According to DFT-r2SCAN, monoclinic MgSiAsP (Cc, monoclinic) (remark: signs depend on the cell's orientation) has a piezo constant e11 of 0.01 C/m², a piezo constant e12 of -0.04 C/m², a piezo constant e13 of 0.00 C/m², a piezo constant e15 of -0.12 C/m², a piezo constant e24 of 0.12 C/m² and a piezo constant e26 of 0.02 C/m².

According to DFT-r2SCAN, orthorhombic PbTi$_2$O$_5$ (Pmmn, orthorhombic) has a mean on-site force constant Φ$_{ii}$ of Pb of 83 N/m, a mean on-site force constant Φ$_{ii}$ of Ti of 468 N/m and a mean on-site force constant Φ$_{ii}$ of O of 204 N/m.